TiN (100), bare, tricarbonyl(trimethylenemethane)ruthenium adsorbed on a full inhibitor layer of 1-octanethiol (bound by OctSH → C8H17S* + ½ H2; 5.6 per nm²), supercell area of 1.78 nm²
functional: r2SCAN+rVV10
shortest O–H distance between the molecule and an inhibitor (O in the molecule, H in the inhibitor): 2.58 Å
z(Ru, precursor) − z(top heavy atom, undisturbed layer): 3.8 Å
Q_Bader(adsorbate): -0.01 e

bare Ru(0001), dicobalt hexacarbonyl tert-butylacetylene adsorbed on a full inhibitor layer of butanethiol (bound by BuSH → C4H9S* + ½ H2; 5.7 per nm²), less one molecule per cell,, 1.57 nm² cell
functional: r2SCAN+rVV10
shortest O–H distance between the molecule and an inhibitor (O in the molecule, H in the inhibitor): 2.49 Å
Q_Bader(adsorbate): -0.25 e